{"compound": "gaseous SiMe2(nPr)", "system": "name: dimethyl(propyl)silicon", "method": "ωB97M-V without VV10//ωB97X-D3(BJ)", "remark": "not checked against measurements", "average static electronic dipole polarizability [Å3]": 14.3}
{"compound": "amorphous SiO₂ with 4.1×10¹⁴ OH/cm²", "system": "reaction [C4H10O2Si]H* + MoCl5 → [C4H10O2Si]MoCl4* + HCl at a full inhibitor layer of butyltrihydroxysilane (bound by Si(nBu)(OH)3 + H* → SiC4H11O2* + H2O; 2.8 per nm²), surface cell area 1.45 nm², p = 10 Pa", "method": "transition-state theory on optB88-vdW//r2SCAN+rVV10", "remark": "not checked against measurements; one patch of a glass that a learned potential made; the separated products may be too high; the slab has a lower form; with estimated vibrations", "Ea for desorption of the gaseous product (Arrhenius, 400 °C) [eV]": 0.31, "log10(k_des/s⁻¹) of the gaseous product at 400 °C": 12.0}
{"compound": "clean Ir(111) surface", "system": "etch step O3(g) → O (on 1 Ir) + O2 (on 2 Ir) (O3 breaking its O-O bond), surface area of 1.02 nm² per cell", "method": "r2SCAN+rVV10", "change in zero-point energy on adsorption, before reaction [eV]": 0.04}
{"compound": "gas-phase dissociative ionization e⁻ + (CH2SiH2)2 → C2H7Si2⁺ (SMILES [CH]1[SiH2]C[SiH2]1) (rearranged) + H + 2 e⁻", "system": "parent molecule: 1,3-disilacyclobutane", "method": "ωB97M-V//ωB97X-D3(BJ)", "remark": "not checked against measurements", "thermochemical threshold at 0 K [eV]": 10.63}
{"compound": "adlayer of dmap on Ni/Si-terminated NiSi(111)", "system": "1.16 nm² cell, dmap: 1-dimethylamino-2-propoxide", "method": "rev-vdW-DF2", "work function at a coverage of 0.9 per nm² [eV]": 3.61, "mean Bader charge per adsorbate at 0.9 per nm² [e]": -0.78, "work function at a coverage of 1.7 per nm² [eV]": 3.17, "mean Bader charge per adsorbate at 1.7 per nm² [e]": -0.77, "work function at a coverage of 2.6 per nm² [eV]": 3.15, "mean Bader charge per adsorbate at 2.6 per nm² [e]": -0.81}
{"compound": "amorphous InGaZnO₄ (a-InGaZnO₄)", "system": "Zn atom (bonded to 4 O; 2.76 Å from the defect) at interstitial H (charge -1; as H on metal; nearest metals In at 1.9 Å, In at 2.2 Å, Ga at 2.6 Å, Ga at 2.6 Å and Zn at 2.8 Å)", "method": "HSE06 on r2SCAN geometries", "remark": "such values missed their lab check; a learned potential made the glass; usually not the lowest form at this charge", "⁶⁷Zn quadrupole coupling constant (C_Q) [MHz]": 23.3}
{"compound": "amorphous indium zinc oxide with an atomic In:Zn ratio of 1:5", "system": "Zn atom (bonded to 4 O; 3.39 Å from the defect) at interstitial H (charge -1; as a hydroxyl; nearest metals Zn at 2.3 Å, Zn at 2.3 Å, In at 2.5 Å, Zn at 2.6 Å and Zn at 2.6 Å)", "method": "LAK on r2SCAN geometries", "remark": "such values missed their lab check; a learned potential made the glass; it may ionize in a larger cell; metals trap two of the electrons, and in HSE06 such forms are almost never as stable as charge +1; includes a lasting rearrangement of the glass; the sign means little, as η is near 1", "⁶⁷Zn quadrupole coupling constant (C_Q) [MHz]": 37.1}
{"compound": "HfCoAs", "space_group": "Pnma", "system": "r2SCAN structure, axes b < a < c", "method": "HSE06 hybrid DFT", "remark": "its Fermi surface is small, so slight doping could change this greatly", "average Fermi velocity [×10⁵ m/s]": 3.56}
{"compound": "amorphous gallium zinc oxide with an atomic Ga:Zn ratio of 2:1", "system": "O atom (bonded to 2 Ga and 1 Zn; 2.81 Å from the defect) at an O vacancy holding one H (charge -1; as H on metal; the missing O was bonded to 3 Ga; nearest metals Ga at 1.8 Å, Ga at 2.4 Å, Ga at 2.5 Å, Ga at 2.6 Å and Zn at 3.0 Å)", "method": "r2SCAN meta-GGA", "remark": "not checked against measurements; a learned potential made the glass; metals trap two of the electrons, and in HSE06 such forms are almost never as stable as charge +1; without the cell's charged background, about 0.2 eV higher per unit of positive charge; with the core hole its sign may differ", "initial-state ΔBE(O 1s) vs. the O mean in the defect-free film [eV]": 0.08, "O 1s binding energy shift without final-state effects, relative to the same atom in the absence of the defect [eV]": -0.16}
{"compound": "a-Si₃N₄ with an areal density of 4.3 per nm² for NH₂ and 4.3 per nm² for NH", "system": "reaction [C5HF6O2]* + Hf(NMe2)4 → NMe2* + [C5HF6O2]Hf(NMe2)3 (Hf(NMe2)4 = tetrakis(dimethylamido)hafnium) at a full inhibitor layer of hexafluoroacetylacetone (enol) (bound by Hhfac + NH2* → C5HO2F6* + NH3; 1.7 per nm²), less one molecule per cell,, surface cell area 1.16 nm², p = 10 Pa", "method": "transition-state theory on r2SCAN+rVV10", "remark": "not checked against measurements; from a constrained structure, not a true saddle; its edge-sharing tetrahedra may be unusually reactive; one patch of a glass that a learned potential made; the slab has a lower form; with estimated vibrations", "log10 of the net rate per site in s⁻¹ at 150 °C, ignoring competing reactions": -22.1, "log10 of the net rate per site in s⁻¹ at 250 °C, ignoring competing reactions": -18.8, "log10 of the net rate per site in s⁻¹ at 350 °C, ignoring competing reactions": -16.5}
{"compound": "perovskite compound GdScO₃", "system": "(001) thin film, +2% in-plane biaxial strain, P21/m, pseudocubic setting with a ≤ b, single domain, clamped cell, 0 K", "method": "r2SCAN+rVV10 with PBEsol's Born charges and ε∞", "remark": "not checked against measurements", "orientationally averaged static dielectric constant": 26.9, "out-of-plane ε(0)": 21.8, "zero-frequency relative permittivity along a": 27.5, "static dielectric tensor component εbb": 31.5, "static k value in the c direction": 21.7}
{"compound": "Si-terminated bare CoSi₂(111) surface (outermost trilayer Si-Co-Si)", "system": "Cl atom (bonded to Ta, and to Si of the surface; one of 2 alike) of intact adsorbed TaCl5, 0.91 nm⁻² coverage", "method": "r2SCAN on r2SCAN+rVV10 geometries", "remark": "at best metastable, as a reacted form is lower", "ground-state Bader charge of Cl [e]": -0.69, "final-state Bader charge of Cl, including the core-hole charge [e]": -0.09, "Bader electron gain ΔN of the adsorbate in response to core ionization (overestimates the transferred charge)": 0.53}
{"compound": "bare Mo(110)", "system": "bis(ethylcyclopentadienyl)ruthenium adsorbed on a full inhibitor layer of acetic acid (bound by AcOH → C2H3O* + O* + ½ H2; 3.9 per nm²), less one molecule per cell,, 1.54 nm² cell, gas at 10 Pa", "method": "transition-state theory on rev-vdW-DF2//r2SCAN+rVV10", "remark": "not checked against measurements; with estimated vibrations", "log10 θeq of the intact molecule at 250 °C, neglecting reactions": -5.1}
{"compound": "gas-phase dissociation [(NbF5)2]⁻ → NbF5⁻ + NbF5", "method": "ωB97M-V//ωB97X-D3(BJ)", "remark": "not checked against measurements", "0 K dissociation energy [eV]": 2.03}
{"compound": "N on O's site in amorphous In-Ga-Zn oxide (In:Ga:Zn = 4:2:3)", "system": "at an O site originally bonded to Ga at 1.89 Å, Ga at 1.92 Å, In at 2.29 Å, In at 2.30 Å, Fermi level at the conduction band minimum, against ½N2 and ½O2", "method": "r2SCAN meta-GGA", "remark": "a learned potential made the glass; not checked against measurements, and a related check on crystals missed; one site in one model", "defect formation energy, q = +1 [eV]": 4.83, "defect formation energy, q = -1 [eV]": 3.75}
{"compound": "monoclinic hafnium oxide", "system": "substitutional W on the Hf site next to an interstitial H atom, q = -1, point group C1", "method": "RPBE at r2SCAN's lattice", "H–W bond length at the defect [Å]": 1.675}
{"compound": "*Al(CH₃CH(CH₂)CH₃)3Cl → *Al(CH₃CH(CH₂)CH₃)2Cl + *CH₃CH(CH₂)CH₃ on RhAl(110) (Al/Rh termination)", "method": "rev-vdW-DF2", "remark": "this method puts whole depositions too far uphill; an adsorbate has partly split", "reaction energy E_rxn, non-interacting separate adsorbates [eV]": -1.00}
{"compound": "FSG (SiOF) with 7 at.% F (modeled as Si₃₆F₈O₆₈)", "system": "reaction Si-F + HF → Si-F + HF of one molecule with one Si-F bond, at one 1.58 Å bond picked for a low transition state, with the attacked Si bonded to F at 1.58, O at 1.60, O at 1.61 and O at 1.61 Å, and the leaving F to Si at 1.58 Å, the 2nd of 2 such", "method": "PBE0-D3(BJ) on r2SCAN+rVV10 geometries", "remark": "not checked against measurements; the glass is a bond-switching model", "energy of the molecular precursor state relative to the gas-phase molecule plus the empty glass [eV]": -0.35}
{"compound": "the gas-phase dissociative ionization e⁻ + PH2(NEtMe) → PH2 + NEtMe⁺ (rearranged) + 2 e⁻", "method": "r2SCAN-D4//ωB97X-D3(BJ)", "remark": "not checked against measurements", "thermochemical threshold at 0 K [eV]": 7.81}
{"compound": "the reaction Ru(PF3)* → Ru* + PF3* on Al-terminated RuAl(100)", "method": "rev-vdW-DF2", "length of the breaking Ru-P bond in the transition state [Å]": 3.61, "abs(ν_imag) at the TS, rigid slab [cm⁻¹]": 46, "q_Bader(ads) at the TS [e]": -2.15, "ZPVE correction to the forward barrier height [eV]": -0.04}
{"compound": "wurtzite BeO", "space_group": "P63mc", "system": "vacancy of O next to interstitial H, in its lowest form at each charge", "method": "r2SCAN meta-GGA", "remark": "not checked against measurements", "lowest principal value of the defect elastic dipole, q = -1, Fermi energy at the valence-band maximum (expansion positive) [eV]": 2.1, "P2 (principal elastic dipole components ordered P1 ≤ P2 ≤ P3, positive = expansive), q = -1, EF = E_VBM [eV]": 4.9, "largest elastic dipole eigenvalue at charge -1, Fermi energy at the valence-band maximum (positive if the lattice expands) [eV]": 7.7}
{"compound": "aqueous cleavage of the Si-F bond of Si(OH)3-F by water (helped by NH4⁺)", "system": "3 additional explicit H₂O, etchant at 1 mol L⁻¹, associative reaction path", "method": "DLPNO-CCSD(T)/CBS//B3LYP-D4 plus ωB97M-V/SMD solvation", "remark": "this method missed its lab check", "ΔGRC relative to isolated reactants (T = 25 °C) [kJ/mol]": 16.3, "first transition-state free energy referenced to the reactants at infinite separation (silicon–oxygen bond formation, 25 °C) [kJ/mol]": 45.6, "relative Gibbs energy of intermediate 1 (adduct, 25 °C, separated reactants = 0) [kJ/mol]": 43.8, "Gibbs energy ΔG of the 2nd intermediate (addition complex) relative to the infinitely separated reactants at 25 °C [kJ/mol]": 58.9, "free-energy change from the separated reactants to the third transition state at 25 °C (breaking of the Si-F bond and transfer of 2 H) [kJ/mol]": 89.8, "relative Gibbs energy of the post-reaction complex (25 °C, separated reactants as zero) [kJ/mol]": 48.1}
{"compound": "reaction of [Ge(OH)₆]²⁻ with H₄SiO₄ in water to give [Ge(H₂SiO₄)(OH)₄]²⁻ plus 2 H₂O", "system": "ligand, in any protonation state: silicate", "method": "r2SCAN-D4/SMD//B3LYP-D4 with no outer waters", "remark": "not checked against measurements, and ωB97M-V/SMD's mean absolute error on binding constants is 8.1 log units", "common logarithm of the reaction equilibrium constant at 25 °C": 6.3}
{"compound": "LiF bulk", "space_group": "Fm-3m", "system": "etch reaction LiF(s) + 2 CO(g) → LiF(CO)2(g)", "method": "r2SCAN+rVV10", "net reaction energy per atom removed [eV]": 2.26}